Simulation summary

Within r²SCAN+rVV10, the reaction Mo(NtBu)2(NMe2)2 → Mo(NtBu)2(NMe2)* + NMe2* (Mo(NtBu)2(NMe2)2 = bis(tert-butylimido)bis(dimethylamido)molybdenum) at a full inhibitor layer of bis(dimethylamino)dimethylsilane (bound by SiMe2(NMe2)2 → SiC4H12N* + C2H6N*; 1.3 per nm²), less one molecule per cell, on clean W(110) (lateral cell area: 1.48 nm²) (remark: not checked against measurements; the inhibitors move aside, over an unknown barrier) is found to have a reaction energy with the products still adsorbed, referenced to the separated reactants of -4.11 eV. Within rev-vdW-DF2//r²SCAN+rVV10, the reaction O-H* + Hf(MeCp)2Me(OMe) → O-Hf(MeCp)2(OMe)* + CH4 (Hf(MeCp)2Me(OMe) = methoxo(methyl)bis(methylcyclopentadienyl)hafnium) on amorphous SiO2 with 4.1 OH per nm² (1.45 nm² cell) (remark: not checked against measurements; one patch of a glass that a learned potential made; the reference surface relaxed to a lower form; the slab has a lower form) is found to have an overall energy change of reaction from isolated reactants to isolated products of -2.74 eV. Within optB88-vdW//rev-vdW-DF2, the reaction Mo((CH3)3CN)2(N(CH3)2)2* + H* → Mo((CH3)3CN)2(N(CH3)2)* + HN(CH3)2* on Mo(110) (remark: this method puts whole depositions too far uphill) is found to have a ΔrE for separately adsorbed species of -0.25 eV. The reaction Hf(NMe2)4 → Hf(NMe2)3* + NMe2* (Hf(NMe2)4 = tetrakis(dimethylamido)hafnium) at a full inhibitor layer of butyl(dimethylamino)dimethylsilane (bound by SiMe2(nBu)(NMe2) → SiC8H20N* + ½ H2; 1.3 per nm²) on clean Cu(111) (lateral cell area: 1.48 nm²) was studied in optB88-vdW//r²SCAN+rVV10 (remark: not checked against measurements; the inhibitors move aside, over an unknown barrier), where its reaction energy with the products still adsorbed, referenced to the separated reactants equals 0.16 eV. Within optB88-vdW//rev-vdW-DF2, the reaction Ir(MeCp)(chd)* → Ir(cyclo[CH2CHCHCHCHCH])(MeCp)* + H* on Ir(211) (chd: 1,3-cyclohexadiene) (remark: this method puts whole depositions too far uphill; a pose with a barely broken bond is lower) is found to have a ΔrE for separately adsorbed species of -1.18 eV. Al(CH₃)₃Cl(a) → Al(CH₃)₃(a) + Cl(a) on the Ru(0001) facet was studied in rev-vdW-DF2 (remark: this method puts whole depositions too far uphill; a bond is so stretched that an adsorbate may be little more than its pieces), where its ΔrE for separately adsorbed species equals 0.27 eV. Within r²SCAN+rVV10, the reaction O-H* + O-Mg(C5H5)* → (O)2Mg* + CpH (later ligand exchange; following O-H* + MgCp2 → O-Mg(C5H5)* + CpH; the grafted Mg is bonded to one O and two OH of the surface) on (0001)-oriented α-Al₂O₃ with a hydroxylated surface, 15.3 bridge-bonded OH per nm² (1.37 nm² slab cell) (remark: not checked against measurements) is found to have a reaction energy with products at infinite separation of 1.69 eV, a ΔE_rxn (adsorbed products, before desorption) of 0.79 eV and an E_des of the gaseous product of 0.90 eV. Within RPBE//rev-vdW-DF2, the reaction CH3C(C)CH2* → CH3C(C)CH* + H* on Si-terminated TaSi2(10-12) (remark: not checked against measurements; the surface itself rearranges) is found to have a ΔrE for separately adsorbed species of -0.34 eV. The reaction Cl* + H* → HCl(g) (recombinative desorption) at two neighbouring top atoms (Si-Cl and Ge-H) on otherwise H-terminated Si(111) (1.15 nm² slab cell) was studied in RPBE//r²SCAN+rVV10 (remark: not checked against measurements; a state with two lone dangling bonds may have a lower, spin-polarized form), where its reaction energy with products at infinite separation equals 2.45 eV, its ΔE_rxn (adsorbed products, before desorption) equals 2.37 eV and its E_des of the gaseous product equals 0.08 eV. Within rev-vdW-DF2, the reaction OH* → H* + O* on Co/Si-terminated CoSi(100) precovered with 15.4 Si per nm² (simulation cell of 1.17 nm² in the surface plane) (remark: not checked against measurements; the surface itself rearranges; the layer rearranges into a higher form than its reference, and a lower one may exist) is found to have a ΔrE for separately adsorbed species of -0.58 eV. The reaction Ru(tmm)(CO)3 → Ru(tmm)(CO)2* + CO (Ru(tmm)(CO)3 = tricarbonyl(trimethylenemethane)ruthenium) at a full inhibitor layer of (dimethylamino)trimethylsilane (bound by SiMe3(NMe2) + H* → SiC3H9* + C2H7N; 2.5 per nm²), less one molecule per cell, on a-HfO₂ (6.7 OH/nm²) (lateral cell area: 1.19 nm²) was studied in HSE06-D3(BJ)//r²SCAN+rVV10 (remark: not checked against measurements; one patch of a glass that a learned potential made), where its reaction energy with the products still adsorbed, referenced to the separated reactants equals 0.32 eV and its overall energy change of reaction from isolated reactants to isolated products equals 0.63 eV. The reaction CH2* → CH* + H* (decomposition of an adsorbed fragment; the group's H moves to a surface Si atom that is bonded to its site) bridging neighbouring atoms of two dimers in one row (Si and Si) on clean Si(001)-(2×1) apart from the reaction site (2.36 nm² slab cell) was studied in r²SCAN+rVV10 (remark: not checked against measurements), where its ΔEr to the product at the lowest-energy site found equals -0.26 eV. the elementary step Al(C₂H₅)₃* + TiI₄* → Al(C₂H₅)₃I* + TiI₃* on the Al-terminated (110) surface of γ-TiAl was studied in r²SCAN+rVV10//rev-vdW-DF2 (remark: this method puts whole depositions too far uphill; the energy of spin polarization is rev-vdW-DF2's; an adsorbed state has a lower form, perhaps behind a barrier; the slab's lower magnetic state isn't used), where its ΔrE for separately adsorbed species equals -1.28 eV. the reaction HI* → H* + I* on Mo/N-terminated β-Mo2N(001) was studied in r²SCAN+rVV10//rev-vdW-DF2 (remark: not checked against measurements), where its ΔrE for separately adsorbed species equals -2.51 eV. Mo(OH)Cl₄* dissociation to MoCl₄* + OH* on Mo₃Si(110)-Si was studied in RPBE//rev-vdW-DF2 (remark: this method puts whole depositions too far uphill), where its ΔrE for separately adsorbed species equals -0.16 eV. Within optB88-vdW//rev-vdW-DF2, the reaction AlH2Cl* → AlH2* + Cl* on Al/Sc-terminated Al3Sc(111) (remark: this method puts whole depositions too far uphill) is found to have a ΔrE for separately adsorbed species of -0.32 eV. the reaction AlH(Me-amd)* → Al(Me-amd)* + H* on Al/Rh-terminated RhAl(110) (Me-amd: N,N'-dimethylacetamidinate) was studied in RPBE//rev-vdW-DF2 (remark: this method puts whole depositions too far uphill), where its ΔrE for separately adsorbed species equals -0.02 eV. Within HSE06-D3(BJ)//r²SCAN+rVV10, the reaction O-H* + HfCpCl3 → O-Hf(C5H5)Cl2* + HCl (HfCpCl3 = trichloro(cyclopentadienyl)hafnium) on β-Si₃N₄(0001) surface with OH and NH densities of 6.0 and 6.0 nm⁻², respectively (lateral cell area: 1.50 nm²) (remark: not checked against measurements; the gaseous product is hardly bound there; the slab has a lower form) is found to have a reaction energy with the products still adsorbed, referenced to the separated reactants of -0.22 eV. the reaction Al(CH3CH(CH2)CH3)3I* → Al(CH3CH(CH2)CH3)3* + I* on Al-terminated θ-CuAl2(001) was studied in rev-vdW-DF2 (remark: this method puts whole depositions too far uphill), where its ΔrE for separately adsorbed species equals -0.05 eV. the SiH₄* + Br* -> SiH₃* + HBr* step on the Si-terminated tetragonal MoSi₂(112) slab was studied in RPBE//rev-vdW-DF2 (remark: not checked against measurements), where its ΔrE for separately adsorbed species equals 0.71 eV. the surface reaction TiCl₄* + H* → TiCl₃* + HCl* on the Al-terminated Al₃Ti(110) surface was studied in RPBE//rev-vdW-DF2 (remark: this method puts whole depositions too far uphill), where its ΔrE for separately adsorbed species equals 1.32 eV. the fragmentation of surface-bound SiClN(C(CH₃)(NCH₃))(CH₃) into SiCl and N,N'-dimethylacetamidinate (Me-amd) adsorbates on δ-Ni₂Si(100) with nickel termination (lattice constants b < a < c) (Me-amd: N,N'-dimethylacetamidinate) was studied in r²SCAN+rVV10//rev-vdW-DF2 (remark: not checked against measurements), where its ΔrE for separately adsorbed species equals 0.44 eV. the elementary step H₂O* + iPr-amd* → OH* + HiPr-amd* over Co(0001) (HiPr-amd: N,N'-diisopropylacetamidine, iPr-amd: N,N'-diisopropylacetamidinate) was studied in optB88-vdW//rev-vdW-DF2 (remark: not checked against measurements), where its ΔrE for separately adsorbed species equals -0.28 eV. CH₃CH₂CHCH₂(a) → CH₃CHCHCH₂(a) + H(a) on the Rh(211) facet was studied in rev-vdW-DF2 (remark: not checked against measurements), where its ΔrE for separately adsorbed species equals -0.55 eV.